Computed values

compound, theory, remark, "Em of the Cl–vacancy complex on W sites, ∥ [11-1] [eV]"
Cl diffusion along the Σ3 (112)[1-10] symmetric tilt grain boundary in bcc W, RPBE, the same calculation in r2SCAN missed its lab check, 2.50